kambaldaite (NaNi4(CO3)3(OH)3·3H2O) was studied in r2SCAN+U+rVV10, where its per-atom electron population of the occupied O(2p) states equals 4.9 and its O 2p-band center vs. VBM (occupied states) equals -3.96 eV.
orthorhombic RhAuAl2 (space group Amm2, no. 38) was studied in DFT-r2SCAN, where its real part of the relative permittivity at 633 nm equals -7.1 and its optical dielectric constant (imaginary part, 633 nm) equals 15.
Within r2SCAN+rVV10, NbTeSe4 (space group C2/c) is found to have an abs. cross section per particle volume (small sphere in water, 400–700 nm) of 14 μm²/μm³ and an abs. cross section per particle volume (small sphere in water, 700–1350 nm) of 5.0 μm²/μm³.
Within DFT-r2SCAN, tetragonal Zr2TaNi (space group P4/mmm, no. 123) is found to have a magnitude of the Ta quadrupole coupling constant of 51.2 MHz, a max. NQR freq. (Ta) of 11.0 MHz, a nickel electric field gradient (Vzz) of -1.87 ×10²¹ V/m², an EFG asymmetry parameter η at the Ni site of 0.00, a magnitude of the Ni quadrupole coupling constant of 7.32 MHz and a max. NQR freq. (Ni) of 3.66 MHz.
Within DFT-r2SCAN, monoclinic La3Zn8Ga3 (space group C2/m, no. 12) is found to have a per-atom electron population of the occupied La(5d) states of 2.7, a mean energy of the filled lanthanum 5d states measured from the Fermi level of -2.31 eV, a per-atom electron population of the occupied La(4f) states of 0.2, a mean energy of the filled lanthanum 4f states measured from the Fermi level of -1.51 eV, a per-atom electron population of the occupied Zn(3d) states of 9.9 and a mean energy of the filled zinc 3d states measured from the Fermi level of -7.48 eV.
Within DFT-r2SCAN, tetragonal Ca2Rh4SnSb3 (space group P-4m2, no. 115) is found to have a density of states at the Fermi level of 0.49 per eV per atom.
Within DFT-r2SCAN, Ta4Rh3 (space group P6/mmm) is found to have a rhodium electric field gradient (Vzz) of 2.92 ×10²¹ V/m² and an EFG asymmetry parameter η at the Rh site of 0.51.
Within DFT-r2SCAN, tetragonal RhPd6Pt (space group P4/mmm, no. 123) is found to have a modulus of rigidity of 68.6 GPa, a Young's modulus (Y) of 184 GPa, a Poisson's ratio σ of 0.34, a density of 13.1 g cm⁻³, a bulk modulus −V(∂P/∂V) of 198 GPa and a universal anisotropy index (5G_V/GR + KV/KR − 6) of 0.96.
Ti6Ga2O (space group Fm-3m) was studied in DFT-r2SCAN, where its average volume per atom equals 14.7 A^3/atom.
Within DFT-r2SCAN, tetragonal Cs3GeF7 (space group P4/mbm, no. 127) is found to have a me* of 0.57 m0.
Within DFT-r2SCAN, monoclinic Ag2Au2Zn7 (space group C2/m, no. 12) is found to have a mean Bader basin volume V_Bader of Ag of 17.3 Å³, a mean Bader basin volume V_Bader of Au of 20.8 Å³ and a mean Bader basin volume V_Bader of Zn of 12.9 Å³.
orthorhombic Mg2Ni3Ga4 (space group Fmmm, no. 69) was studied in DFT-r2SCAN, where its mean Bader basin volume V_Bader of Mg equals 6.0 Å³, its mean Bader basin volume V_Bader of Ni equals 15.1 Å³ and its mean Bader basin volume V_Bader of Ga equals 18.6 Å³.
Th6RuTe2 (space group P-62m) was studied in r2SCAN+rVV10, where its imaginary part of the interband dielectric function at 0.5 eV equals 125, its imaginary part of the interband dielectric function at 0.75 eV equals 80, its imaginary part of the interband dielectric function at 1 eV equals 59, its imaginary part of the interband dielectric function at 1.25 eV equals 47, its imaginary part of the interband dielectric function at 1.5 eV equals 40 and its imaginary part of the interband dielectric function at 2 eV equals 20.
Within DFT-r2SCAN, trigonal CaRuIrP2 (space group P3_221, no. 154) is found to have a R(450 nm) of 49 %, a R(550 nm) of 47 %, a R(633 nm) of 47 % and a R(650 nm) of 47 %.
Within DFT-r2SCAN, tetragonal Sr2Pd3ZnAs4 (space group P-4m2, no. 115) is found to have a width of the energy range where the principal components of Re ε differ in sign of 0.00 eV and a mean imaginary dielectric constant ε₂ due to interband transitions at wavelengths of 800 to 2500 nm of 31.
paraelectric RbH2PO4 (space group I-42d, no. 122) was studied in r2SCAN shifted to the HSE06 gap, where its direct absorption edge (α = 1 μm⁻¹) equals 8.43 eV, its computed E_onset − Eg equals 1.11 eV, its direct absorption edge (α = 10 μm⁻¹) equals 9.05 eV, its 589 nm absorption coefficient due to k-conserving transitions equals 0.00 per μm and its η_max of an ideal 0.5 μm thick solar cell (direct transitions only) equals 0.0 %.